Simulation summary

* (101) surface of α-cristobalite SiO₂ with a single-silanol density of 4.9 nm⁻², surface Si atom (bonded to 3 O, and to O of the adsorbate; 1.9 Å below the adsorbate-free surface's top heavy atom) beside reacted butanal (turned into C4H9O2 (with OH from the slab, on Si)), 0.61 nm⁻² coverage: r2SCAN+rVV10 (remark: other products may be lower) length of the shortest silicon–oxygen bond 1.61 Å, maximum Si–O bond length 1.62 Å, distance from surface Si to the bonded O atom of the adsorbate 1.61 Å